Simulation summary

Formula & Symmetry & System & Method & Remark & Formation energy [eV] \\
\hline
lead cadmium tin selenide PbCdSn2Se4 & P-1, triclinic & neutral copper interstitial, 32-atom supercell, referenced to the pure elements & DFT (LDA) & doubtful: it includes the strain energy of another functional's geometry & 1.34 \\
scandium indium aluminum nitride Sc2InAl3N6 & P-3m1, trigonal & neutral native nitrogen interstitial, 48-atom supercell, referenced to the pure elements & SCAN & doubtful: it includes the strain energy of another functional's geometry & 4.25 \\
lithium magnesium zirconium selenide Li2MgZrSe4 & P2/m, monoclinic & neutral zirconium monovacancy, 32-atom supercell, referenced to the pure elements & DFT (PBEsol) & - & 7.30 \\
CrRh6Ga intermetallic & P4/mmm, tetragonal & neutral gallium on the rhodium site (next to 4 Ga and 8 Rh), 32-atom supercell, referenced to the pure elements & MACE-MPA-0 (machine-learned potential) & - & -0.38 \\
ZrTiSe2Te2 & P3m1, trigonal & neutral tellurium monovacancy (next to 3 Zr), 24-atom supercell, referenced to the pure elements & DFT (LDA) & doubtful: it includes the strain energy of another functional's geometry & 3.00 \\
SnGe5Si8 & Cm, monoclinic & neutral tin on the germanium site (next to 1 Ge, 1 Si and 2 Sn), 28-atom supercell, referenced to the pure elements & hybrid DFT (HSE06) & doubtful: it includes the strain energy of another functional's geometry & 0.62 \\
LiZrRhSn intermetallic & F-43m, cubic & neutral tin monovacancy, 32-atom supercell, referenced to the pure elements & r²SCAN+D3(BJ) & - & 5.24 \\
BaYMn4P4 & P4/mmm & neutral Mn vacancy, 40-atom cell, from the pure elements & MACE-MPA-0 (machine-learned potential) & - & 1.46 \\
CaAu6Zn6 & C2/m & neutral Au vacancy (site 1 of 3), 26-atom cell, from the pure elements & DFT (PBEsol) & - & 1.08 \\
beryllium cadmium zinc telluride BeCd2Zn5Te8 & R3m, rhombohedral & neutral zinc monovacancy (site 5 of 5), 48-atom supercell, referenced to the pure elements & r²SCAN+rVV10 & - & 2.53 \\
CaCdPH & P6_3mc, hexagonal & neutral phosphorus monovacancy, 32-atom supercell, referenced to the pure elements & PBEsol+D3 & doubtful: it includes the strain energy of another functional's geometry & 2.93 \\
Tl2PbHfSe4 & C2/c & neutral Pb vacancy, 32-atom cell, from the pure elements & DFT (PBEsol) & - & 2.20 \\
Nb2Sn & I4/mmm & neutral Sn vacancy, 27-atom cell, Nb-rich & DFT (PBEsol) & - & 3.20 \\
L12 CrPd3 & Pm-3m, cubic & neutral chromium on the palladium site, in the chromium-rich limit, using a cell of 32 atoms & DFT (r2SCAN) & - & -0.12 \\
LuPb2SbO6 & C2/m & neutral O interstitial, 30-atom cell, from the pure elements & SevenNet-l3i5 (machine-learned potential) & doubtful: the cell's symmetry or starting geometry may have kept it from a lower structure & 2.68 \\
CoPtNi2Al4 intermetallic & I4/mmm, tetragonal & neutral platinum on the nickel site, 32-atom supercell, referenced to the pure elements & DFT (PBEsol) & - & -0.61 \\